Vacancies created by randomly removing C atoms in tantalum(IV) carbide in #225 (defect-to-lattice-site ratio 12.0:100, corresponding to 24% of the carbon positions) was studied in r2SCAN on PBEsol geometries, where its rough share of the projected density of states at the Fermi level (on Ta) equals 91 % and its rough share of the projected density of states at the Fermi level (on C) equals 9 %.
The reaction Hf(MeCp)2Me(OMe) → C14H19HfO* + H* (by C-H scission; Hf(MeCp)2Me(OMe) = methoxo(methyl)bis(methylcyclopentadienyl)hafnium) at a full inhibitor layer of aniline (bound by aniline → C6H6N* + ½ H2; 1.9 per nm²), less one molecule per cell, on bare Ru(0001) (1.57 nm² cell) was studied in r2SCAN+rVV10 (remark: not checked against measurements; other bonds change too), where its reaction energy (from the separated reactants to the adsorbed products) equals -2.42 eV.